With r2SCAN+rVV10, we obtain for polar orthorhombic (space group No. 29) HfO2 co-substituted with Al (3.12% of cation sites) and Sc (3.12% of cation sites) plus compensating O-site vacancies (1.56% of O sites) (stress-free, one quasi-random Hf30AlScO63 cell) a mean static permittivity (at fixed strain) of 20.7, a static permittivity along the long axis a (at fixed strain) of 18.4, a static permittivity along b (at fixed strain) of 22.3 and a static permittivity along the polar axis c (at fixed strain) of 21.3.
With hybrid DFT (HSE06), we obtain for carbon substituting for aluminum in Ga7AlAs8 (F-43m, #216) (an ordered alloy) a distance from the C atom to its nearest neighbour, As (charge +1) of 2.11 Å, a displacement of the C atom from the lattice site (charge +1) of 0.01 Å, a distance from the C atom to its nearest neighbour, As (charge 0) of 2.12 Å, a displacement of the C atom from the lattice site (charge 0) of 0.00 Å, a distance from the C atom to its nearest neighbour, As (charge -1) of 1.98 Å and a displacement of the C atom from the lattice site (charge -1) of 1.09 Å.
Calculations on the aqueous conversion of [Ce(O2)(H2O)7]²⁺ (distorted tricapped trigonal prismatic, singlet, ligand bound by 2 O) to [Ce(O2)(H2O)5]²⁺ (pentagonal bipyramidal, singlet, ligand bound by 2 O) (balanced by liquid water; ligand, in any protonation state: peroxide) with LC-ωPBE-D3(BJ)/SMD//B3LYP-D4 with no outer waters (remark: not checked against measurements) yield a standard Gibbs energy change at 25 °C of -4.4 kJ/mol.
Calculations on the third transition state in the aqueous cleavage of the Ge-Ge bond of Ge(GeH3)(OH)F-GeH3 (a cluster model of germanium) by OH⁻ (3 further explicit waters, etchant at 1 mol/L, associative path; at this point: H transfer) with B3LYP-D4/C-PCM yield a Ge-Ge distance (bond to the leaving group) of 4.115 Å and a magnitude of the imaginary frequency of 1406 cm-1.
Calculations on a Ga atom (bonded to 4 O; 3.03 Å from the defect) at an O vacancy (charge +2; the missing O was bonded to 1 In and 3 Ga; nearest metals Ga at 2.2 Å, Ga at 2.3 Å, Ga at 2.3 Å, In at 2.7 Å and Ga at 3.0 Å) in a-InGaO (In:Ga = 1:1) with DFT (r2SCAN) (remark: not checked against measurements; a learned potential made the glass; without the cell's charged background, about 0.2 eV higher per unit of positive charge; with the core hole its sign may differ) yield an initial-state Ga 1s binding-energy shift (relative to its element's mean in the defect-free film) of 0.25 eV and an initial-state Ga 1s binding-energy shift (relative to the same atom without the defect) of 0.25 eV.
Calculations on one impact of a neutral 25 eV Ar atom on hydroxylated monoclinic HfO2(001), with 7.6 bridging OH per nm², after adding 7.6 HF per nm² (incident along the normal, on a line that passes 1.80 Å from H 0.1 Å above the top and 0.96 Å from F 0.9 Å below the top, slab at 0 K, depths below the host's highest atom, negative above it) with r2SCAN molecular dynamics (remark: the total energy wasn't well conserved; one trajectory, not a mean) yield a gain in potential energy (at 39.6 fs) of 13.22 eV, a gain in potential energy (at 59.1 fs) of 15.68 eV, a gain in potential energy (at 130.5 fs) of 14.12 eV, a gain in potential energy (at 189.2 fs) of 12.71 eV, a gain in potential energy (at 214.9 fs) of 12.29 eV and a gain in potential energy (at 263.4 fs) of 11.47 eV.
With r2SCAN+rVV10, we obtain for an O atom (in C2H6GaO; bonded to H and Ga, and to Ga of the surface; donating an H bond to O) of the adsorbed product of the step O-GaEt2* + H2O → O-GaEt(OH)* + C2H6 (earlier: GaEt3 binds at O-H and loses Et as C2H6) on am-InGaZnO4 with a surface OH concentration of 6.9 per nm² (coverage 0.86 per nm²) (remark: one small patch, and a learned potential made the glass; the surface is metastable, as it has a lower form; the product may have lower forms) a bond length O-H of 0.98 Å, a bond length O-Ga of 1.93 Å, a bond length O-Ga (to the surface) of 2.02 Å, a hydrogen-bond length from H to its acceptor (donated to O) of 1.87 Å and a height above the adsorbate-free surface's top heavy atom of -0.3 Å.
With HISS, we obtain for a Ge vacancy near the interface of SiO2 on Si0.5Ge0.5(001) strained to Si (4.9 Å into the Si0.5Ge0.5 from interface 1, at a site bonded to 2 Ge + 2 Si) (remark: one site in one model; shallow levels aren't counted; the defect moves or rebonds away from this site; its rebonding leaves an atom further out short of a bond) a stable charge with the Fermi level at the VBM of Si0.5Ge0.5 of 0.00 e and a stable charge with the Fermi level at the CBM of Si0.5Ge0.5 of -2 e.
With harmonic transition-state theory on optB88-vdW//rev-vdW-DF2, we obtain for the reaction Ir(cod)(Cp)* → Ir(Cp)* + cod* on Ir(211) precovered with 7.7 NH per nm² (1.82 nm² cell, cod: 1,5-cyclooctadiene) (remark: the same calculation in rev-vdW-DF2 missed its lab check on clean surfaces' barriers; an adsorbate's ring lies on the surface, and has nearly left its metal; DFT didn't follow the whole path; may be too fast, as any rise to the separated fragments isn't counted) a log10 of the forward rate constant in s⁻¹ (200 °C) of -6.1, a log10 of the forward rate constant in s⁻¹ (300 °C) of -2.2 and a log10 of the forward rate constant in s⁻¹ (400 °C) of 0.4.
Calculations on N_O defect near the interface between amorphous Al2O3 and the amorphous InGa3Zn2O8 beneath it (0.7 Å into the amorphous Al2O3 from interface 1, at a site bonded to 3 Al) with hybrid DFT (HSE06) (remark: one site in one model; includes a wider rearrangement of the stack; not converged with the cell's size; this method missed its lab check; includes rebonding) yield a mass-weighted displacement ΔQ between the charge states (+1/0) of 14.3 amu^½ Å.
Calculations on an In atom (with a share of the trapped electrons; neighbours O at 2.14, 2.16, 2.17 and 2.18 Å; nearest metal In at 3.05 Å; 5.47 Å from the defect) at interstitial H (charge -1; as a hydroxyl; nearest metals In at 2.6 Å, In at 2.7 Å, In at 2.7 Å, In at 3.0 Å and In at 3.1 Å) in a-InZnO (In:Zn = 5:1) with r2SCAN ΔSCF (remark: not checked against measurements; a learned potential made the glass; it may ionize in a larger cell; metals trap two of the electrons, and in HSE06 such forms are almost never as stable as charge +1; includes a lasting rearrangement of the glass; without the cell's charged background, about 0.2 eV higher per unit of positive charge) yield a core-level In 3d binding-energy shift (relative to its element's mean in the defect-free film) of -0.47 eV.
With HSE06 (partly with r2SCAN force constants) + T-matrix and Boltzmann transport, we obtain for cobalt substituting for aluminum in wurtzite aluminum nitride (P6_3mc, #186) (charge +1, 5 unpaired electrons, no free-carrier scattering, averaged over directions) (remark: the same calculation in r2SCAN missed its lab check on dopants that give free carriers; the defect's scattering is probably a little low; leaves out scattering by the defect's spin or reorientation) a threshold defect concentration (lowering the lattice thermal conductivity at 300 K by 10%) of 9.3e+18 cm⁻³ and a threshold defect concentration (lowering the lattice thermal conductivity at 300 K by 50%) of 1.4e+20 cm⁻³.
Calculations on SiH3N(CH3)2* → N(CH3)2* + SiH3* on silicon-terminated tetragonal WSi2(112) with 6.4 preadsorbed Br/nm² (1.24 nm² cell) with harmonic transition-state theory on RPBE//rev-vdW-DF2 (remark: the surface itself rearranges; the layer has a lower arrangement that the search missed; may be too fast, as any rise to the separated fragments isn't counted; the reactant is unbound in this method, so this means little) yield a log10 of the forward rate constant in s⁻¹ (200 °C) of -24.0, a log10 of the forward rate constant in s⁻¹ (300 °C) of -18.1 and a log10 of the forward rate constant in s⁻¹ (400 °C) of -13.9.
With rev-vdW-DF2, we obtain for substitutional Ru on the Mo site with an adjacent H adatom in freestanding single-layer 2H-MoS2 (remark: not checked against measurements) a formation energy when neutral (from hcp Ru, H2 gas and bcc Mo) of 3.23 eV.
Calculations on the dissociation of adsorbed CH3CH(CH3)OH into adsorbed CH3CH(CH3)O and H on N(CH3)2-precovered Mo(110) (4.5 N(CH3)2 per nm²) (1.12 nm² cell) with harmonic transition-state theory on optB88-vdW//rev-vdW-DF2 (remark: the same calculation in rev-vdW-DF2 missed its lab check on clean surfaces' barriers; the layer rearranges into a higher form than its reference, and a lower one may exist; any barrier to entering the layer is left out; may be too fast, as any rise to the separated fragments isn't counted) yield a log10 of the reaction probability per collision from the gas (300 °C, if the layer doesn't block it) of -3.9.
With r2SCAN+rVV10//rev-vdW-DF2, we obtain for the reaction CoCp(CO)2* → Co(cyclo[CCHCHCHCH])(CO)2* + H* on Co/Si-terminated CoSi2(110) (remark: the same calculation in rev-vdW-DF2 missed its lab check; it probably has a faster way to split) an activation barrier from the adsorbed reactant of 1.03 eV and an energy of the transition state relative to the gas-phase reactant of -1.08 eV.
With PBEsol on HSE06 geometries, we obtain for interstitial H (charge +1; 0.9 Å into the Si from the Si/SiO2 interface at the channel's upper face; nearest its centre are H at 0.0 Å, Si at 1.6 Å and Si at 1.6 Å) in a stack of HfO2 on Si(001) with an interfacial SiO2 layer (remark: atoms' shifts narrowly missed their lab check; one small model of the interface) an initial-state Si 2p binding-energy shift caused by the defect (one atom 3.4 Å from the defect's centre) of 0.41 eV, an initial-state O 1s binding-energy shift caused by the defect (one atom 3.6 Å from the defect's centre) of 0.35 eV, an initial-state O 1s binding-energy shift caused by the defect (one atom 3.8 Å from the defect's centre) of 0.31 eV, an initial-state Si 2p binding-energy shift caused by the defect (one atom 3.9 Å from the defect's centre) of 0.43 eV and an initial-state Si 2p binding-energy shift caused by the defect (one atom 4.0 Å from the defect's centre, the lower in value of 2 sorts there) of 0.27 eV.
Calculations on an In atom (with a share of the trapped electrons; neighbours O at 2.07, 2.18, 2.27 and 2.44 Å; nearest metal Ga at 2.59 Å; 2.16 Å from the defect) at an O vacancy holding one H (charge -1; as H on metal; the missing O was bonded to 1 In, 1 Ga and 2 Zn; nearest metals Zn at 1.9 Å, Zn at 2.0 Å, Ga at 2.0 Å, In at 2.2 Å and Zn at 2.8 Å) in amorphous In-Ga-Zn-O (In:Ga:Zn = 1:3:6) with LAK on r2SCAN geometries (remark: such values missed their lab check, which had only other elements; a learned potential made the glass; it may ionize in a larger cell; metals trap two of the electrons, and in HSE06 such forms are almost never as stable as charge +1; the sign means little, as η is near 1) yield a quadrupole coupling C_Q of ¹¹⁵In of 370 MHz and a field-gradient asymmetry η of 0.92.
Calculations on the reaction HF(g) → HF(surface, split or whole) on rearranged form of α-cristobalite SiO2(101) with NH2, after adsorbing 2.5 HF per nm² (1.63 nm² cell) with r2SCAN+rVV10 (remark: not checked against measurements; the surface is metastable, as it has a lower form) yield a mean reaction energy (from zero up to this coverage) of -1.28 eV and a mean reaction energy (from 1.2 per nm² up to this coverage) of -1.39 eV.
With DFT (r2SCAN), we obtain for an In atom (with a share of the trapped electrons; neighbours O at 2.07, 2.12, 2.14 and 2.16 Å; nearest metal In at 3.02 Å; 1.91 Å from the defect) at an O vacancy (charge 0; the missing O was bonded to 2 In and 2 Zn; nearest metals In at 1.8 Å, In at 1.9 Å, Zn at 2.0 Å, Zn at 2.6 Å and Ga at 3.7 Å) in amorphous In-Ga-Zn-O (In:Ga:Zn = 5:1:6) (remark: such values missed their lab check, which had only other elements; a learned potential made the glass) a quadrupole coupling C_Q of ¹¹⁵In of 85 MHz and a field-gradient asymmetry η of 0.78.
Calculations on interstitial H near the interface of amorphous Al2O3 on amorphous SiO2 (1.5 Å into the amorphous Al2O3 from interface 1, bonded to 1 O at charge +1, bonded to 2 Al at charge -1) with HISS (remark: one site in one model; a metastable level in HSE06; the H stays a proton, with its electrons on the stack's own atoms; its depth differs with its charge; the same calculation in HSE06 missed its lab check) yield a transition level above valence band of amorphous Al2O3 (+1/0) of 6.17 eV and a transition level above valence band of amorphous Al2O3 (0/-1) of 2.79 eV.
Calculations on an O atom (bonded to 1 In and 2 Ga; 2.56 Å from the defect) at interstitial H (charge -1; as a hydroxyl; nearest metals Ga at 2.4 Å, Ga at 2.6 Å, In at 2.7 Å, Ga at 2.9 Å and In at 2.9 Å) in amorphous In-Ga oxide (In:Ga = 1:2) with DFT (r2SCAN) (remark: not checked against measurements; a learned potential made the glass; metals trap two of the electrons, and in HSE06 such forms are almost never as stable as charge +1; includes a lasting rearrangement of the glass; without the cell's charged background, about 0.2 eV higher per unit of positive charge; with the core hole its sign may differ) yield an initial-state O 1s binding-energy shift (relative to its element's mean in the defect-free film) of -0.18 eV and an initial-state O 1s binding-energy shift (relative to the same atom without the defect) of -0.23 eV.
With DLPNO-CCSD(T)/CBS//B3LYP-D4 plus ωB97M-V/SMD solvation, we obtain for H2O2 oxidation of the Si–H bond of the Si model cluster SiH(SiH3)2–H in water (4 further explicit waters, etchant at 1 mol/L, multistep oxidation) (remark: this method missed its lab check) a Gibbs energy of the reactant complex relative to the separated reactants (25 °C) of 29.3 kJ/mol, a Gibbs energy of the intermediate relative to the separated reactants (adduct, 25 °C) of 122.4 kJ/mol, a Gibbs energy of the second transition state relative to the separated reactants (H-O forms, Si-H breaks and O-O breaks, 25 °C) of 145.4 kJ/mol and a Gibbs energy of the product complex relative to the separated reactants (25 °C) of -391.5 kJ/mol.
With HISS, we obtain for N on Si's site with added H near the interface of pseudomorphic Si0.75Ge0.25 on Si(001) (0.3 Å into the Si from interface 1) (remark: one site in one model; shallow levels aren't counted) a stable charge across the gap of Si0.75Ge0.25 of 0.00 e.
Calculations on cadmium substituting for silicon in zinc-blende SiGe (an ordered alloy, charge 0, spin 1, about C3v symmetry, nucleus: Cd with 4 Ge at 2.50 to 2.60 Å, part of the defect, 2.6 Å from the atom with the most spin) with PBEsol on HSE06 geometries (remark: the ground state is unsure; probably depends on the cell's size) yield a net spin on the atom (in its Voronoi cell) of 0.143 electrons.
With BEEF-vdW on rescaled rev-vdW-DF2 geometries, we obtain for subsurface interstitial F in stepped Rh(211) (1.4 F atoms/nm², most stable site 2.15 to 4.3 Å deep) (remark: the same calculation in rev-vdW-DF2 missed its lab check on pure metals; metastable, as a structure with a displaced host atom lies lower) an absorption energy (F taken from gaseous HF minus ½ H2, negative if exothermic) of 4.82 eV and an energy relative to F on the surface of 5.28 eV.
With HSE06 on r2SCAN geometries, we obtain for Si on P's site at the Ga core of the 90° Shockley partial in gallium phosphide (F-43m, #216) (Burgers vector 1/6⟨112⟩, line along ⟨110⟩, glide plane (111), core structure: glide set, with the double-period reconstruction, one defect per 15.4 Å of line) (remark: the same calculation in r2SCAN missed its lab check in Si; includes the potential of a charged line, which depends on the cell) a binding energy to the dislocation (positive if they attract, Fermi level 0.75 eV above the valence band) of 1.00 eV and a binding energy to the dislocation (positive if they attract, Fermi level 1.72 eV above the valence band) of 0.24 eV.
Calculations on initially bare rutile GeO2(110), after replacing 3.7 O per nm² by S (1.07 nm² cell) with r2SCAN+rVV10 (remark: a rebuilt layer, which a real surface needn't reach; sensitive to the slab's thickness) yield a mean Bader charge (added S bonded to 2 Ge) of -0.68 e and a mean S-Ge bond length (added S bonded to 2 Ge) of 2.229 Å.
With hybrid DFT (HSE06), we obtain for a pair made of lanthanum substituting for zirconium and tantalum substituting for zirconium in monoclinic zirconia (charge -1, spin 1/2, about C1 symmetry, nucleus: La with 7 O at 2.27 to 2.46 Å, part of the defect, 3.38 Å from the atom with the most spin) (remark: hardly checked against measurements for such a metal; the isotropic part lacks core polarization) a principal ¹³⁹La hyperfine value (smallest in size) of -0.03 MHz, a principal ¹³⁹La hyperfine value (middle in size) of 0.38 MHz and a principal ¹³⁹La hyperfine value (largest in size) of 1.93 MHz.
With DFT (r2SCAN), we obtain for an O atom (bonded to 1 Ga and 2 Zn; 1.85 Å from the defect) at interstitial H (charge +1; as a hydroxyl; nearest metals Ga at 2.4 Å, Ga at 2.4 Å, Zn at 2.5 Å, Zn at 2.6 Å and Zn at 2.9 Å) in amorphous Ga-Zn oxide (Ga:Zn = 1:1) (remark: not checked against measurements; a learned potential made the glass; without the cell's charged background, about 0.2 eV higher per unit of positive charge; with the core hole its sign may differ) an initial-state O 1s binding-energy shift (relative to its element's mean in the defect-free film) of -0.05 eV and an initial-state O 1s binding-energy shift (relative to the same atom without the defect) of 0.35 eV.
With r2SCAN molecular dynamics, we obtain for the recoil ejection of O from the surface of initially bare cubic TaN(100), then modified (added O: 5.2 per nm²) (kick along the outward normal to the O atom, which has 2 O-Ta bonds to the surface and is outermost, 0.77 nm² cell at 0 K) (remark: not checked against measurements; r2SCAN probably overstates the slab's magnetism) a threshold recoil energy of 8.62 eV and a ratio of the threshold recoil energy to the frozen-atom removal energy of 1.07.
Calculations on an O atom (neighbours Ga at 1.87 Å (which has 4 O), Zn at 2.07 Å (5 O), In at 2.12 Å (6 O), In at 2.30 Å (6 O)) in amorphous In-Ga-Zn-O (In:Ga:Zn = 4:2:3) (defect-free, quenched sample 6, 1 eV broadening, energy scale calibrated to ZnO's measured peak) with r2SCAN with half a core hole (remark: not checked against measurements; a learned potential made the glass) yield a peak cross-section of the O K-edge absorption (1st of 3 peaks) of 1.02 Mb, a peak cross-section of the O K-edge absorption (2nd of 3 peaks) of 1.04 Mb and a peak cross-section of the O K-edge absorption (3rd of 3 peaks) of 0.44 Mb.